Simulation summary

r²SCAN+rVV10 on rescaled PBEsol geometries predicts that the [1̄21̄0]-oriented step edge on the (101̄0) face of Ru [P6₃/mmc, #194] (one-layer step derived from non-reconstructed vicinal (303̄1), 12.7 Å terraces capped by a narrowly spaced plane pair, second most energetically favorable edge termination at the PBEsol level, its lowest-coordination site being Ru with 6 nearest neighbors) (remark: run without spin, though a magnetic state lies lower; such dipoles came out smaller than the few measured ones) has a step-induced dipole moment μ per edge repeat (μ > 0 lowers the work function) of 0.308 D.